Simulation summary

The (001) surface of LaCo2As2 [I4/mmm] (ending in half a plane of La over As) was studied in DFT-r2SCAN, where its surface energy per unit area equals 1.0 J m⁻².